crystal & symmetry & functional & result \\
\hline
SrCaAuSi3 & Fmmm & DFT (r2SCAN) & average Bader volume of Sr 18.6 Å3; average Bader volume of Ca 14.6 Å3; average Bader volume of Au 30.1 Å3; average Bader volume of Si 23.8 Å3 \\
CHN5O3 & Cc & r2SCAN+rVV10 & average Bader volume of C 5.7 Å3; average Bader volume of H 1.5 Å3; average Bader volume of N 10.4 Å3; average Bader volume of O 15.3 Å3 \\
Fr2NbAt6 & I4/mmm & r2SCAN+rVV10 & average Bader volume of Fr 44.1 Å3; average Bader volume of Nb 16.6 Å3; average Bader volume of At 51.6 Å3 \\
orthorhombic CuMnTiS4 & Imma & DFT (r2SCAN) & average Bader volume of Cu 13.4 Å3; average Bader volume of Mn 9.9 Å3; average Bader volume of Ti 8.9 Å3; average Bader volume of S 23.0 Å3 \\
orthorhombic SrGaH5 & Pnma & DFT (r2SCAN) & average Bader volume of Sr 19.1 Å3; average Bader volume of Ga 14.7 Å3; average Bader volume of H 10.9 Å3 \\
tetragonal TbPd2Si2 & I4/mmm & DFT (r2SCAN) & average Bader volume of Tb 16.6 Å3; average Bader volume of Pd 18.7 Å3; average Bader volume of Si 15.5 Å3 \\
Zn3In5 & Cmmm & DFT (r2SCAN) & average Bader volume of Zn 18.6 Å3; average Bader volume of In 23.9 Å3 \\
orthorhombic BaYAuTe2Se & Cmcm & r2SCAN+rVV10 & average Bader volume of Ba 27.2 Å3; average Bader volume of Y 15.9 Å3; average Bader volume of Au 25.2 Å3; average Bader volume of Te 39.8 Å3; average Bader volume of Se 29.7 Å3 \\